- Bi2IrSe4Cl (C2/m): r2SCAN+rVV10 electron effective mass me* at 6° from the (001) normal 0.19 m_e, me*[010] 0.41 m_e, electron effective mass in a direction tilted 6 degrees from the a axis 0.43 m_e
- magnesium titanate (MgTiO3) (P-1): r²SCAN Ti 3d electron count per atom (filled states) 2.0, band center ε_3d − E_VBM of occupied Ti states -2.55 eV, O 2p electron count per atom (filled states) 5.1, band center ε_2p − E_VBM of occupied O states -1.81 eV
- Cu5Pd6V (Cmmm): r²SCAN (remark: metallic, and in good metals electrons carry most of the heat) Pugh's ratio B/G 3.74, compressional wave velocity 4.73 km s⁻¹, transverse acoustic velocity 2.10 km s⁻¹, mean sound speed 2.37 km s⁻¹, Debye temperature (ΘD) 297 K, minimum lattice thermal conductivity 0.88 W/(m K)
- F7NbSr (P21/m): r²SCAN splitting of the top two valence bands 0.05 eV
- NiPt3Si4 (P21/m): r²SCAN (remark: metallic, and in good metals electrons carry most of the heat) carrier thermal conductivity at 300 K according to the Wiedemann–Franz law 32 W/(m K), Pugh's ratio B/G 2.26, compressional wave velocity 5.24 km s⁻¹, transverse acoustic velocity 2.76 km s⁻¹, mean sound speed 3.09 km s⁻¹, Debye temperature (ΘD) 379 K, minimum lattice thermal conductivity 1.0 W/(m K)
- EuO6OsSr2 (P21/c): r²SCAN volume 14.2 Å³/atom
- HfSiTi (P-62m): r²SCAN magnitude of the Ti quadrupole coupling constant 12.7 MHz, highest ν_NQR(Ti) 2.51 MHz
- AlCrRhO6 (P42nm): r²SCAN d ln μ/d ln V of the magnetic moment μ 1.36, bulk modulus under hydrostatic loading 238 GPa
- BiFeO5V (P-1): r2SCAN+U bulk elastic modulus 58 GPa
- Mg4Au5Ga (P4/mmm): r²SCAN ρ_calc 11 g cm⁻³
- AuCuF4 (P-1): r²SCAN Cu 3d electron count per atom (filled states) 9.1, band center ε_3d − E_VBM of occupied Cu states -1.84 eV, Au 5d electron count per atom (filled states) 9.1, band center ε_5d − E_VBM of occupied Au states -2.67 eV, F 2p electron count per atom (filled states) 5.6, band center ε_2p − E_VBM of occupied F states -4.19 eV
- AlMgPt (P-62m): r²SCAN NN Pt–Al separation 2.51 Å, NN Mg–Pt separation 2.73 Å